Calculations on Cr replacing Zr (Cr_Zr) in monoclinic zirconia (space group P2₁/c, #14) (spin state with total moment 1 μB for defect charge +1 and 2 μB for defect charge 0) with HSE06 (remark: such values missed their lab check) yield an emission width at 0 K (electron capture at charge +1) of 0.57 eV.